Calculated properties

r2SCAN on HSE06 geometries predicts that a Cu substitutional on Si (CuSi) in 3C-SiC (F-43m) (3C polytype, charge 0, spin 3/2, about Td symmetry, nucleus: Si with 4 C at 1.88 to 1.89 Å, 5.34 Å from the atom with the most spin, mean of 12 alike) (remark: the isotropic part lacks core polarization) has a Fermi-contact hyperfine coupling a for silicon-29 of 0.59 MHz and an anisotropic ²⁹Si hyperfine constant b (A∥ = a + 2b) of -0.06 MHz.

DD-PBE0 on HSE06 geometries gives the complex formed by a substitutional Sn atom and a substitutional Pt atom (SnSi–PtSi) in Si-I (charge -1, spin 1/2, about C1 symmetry, nucleus: Si with 4 Si at 2.36 to 2.37 Å, 3.83 Å from the atom with the most spin, mean of 2 alike) (remark: sensitive to the k-mesh; rough, as it's sensitive to the k-mesh; the isotropic part lacks core polarization) a Fermi-contact hyperfine coupling a for silicon-29 of -33.2 MHz and an anisotropic ²⁹Si hyperfine constant b (A∥ = a + 2b) of -3.30 MHz.